Calculations on FeNiSb6 (iron nickel antimonide) (space group Pn-3) with DFT (r2SCAN) yield an atomic volume of 23.5 Å³ per atom.
With DFT (r2SCAN), we obtain for Ca2Ru3O8 (calcium ruthenium oxide) (space group R-3m) an atomic volume of 12.6 Å³ per atom.
Calculations on Li2NiGe (space group F-43m) with DFT (r2SCAN) yield an atomic volume of 12.1 Å³ per atom.
With DFT (r2SCAN), we obtain for ordered Sr0.4Ca0.6F2 (space group R-3m) an atomic volume of 14.5 Å³ per atom.